Calculated properties

Crystal	Symmetry	System	Method	50% thermal conductivity accumulation frequency [cm^-1]	90% thermal conductivity accumulation frequency [cm^-1]
Cd2SnSiAs4	I-42m	at 300 K	r2SCAN+rVV10	32	83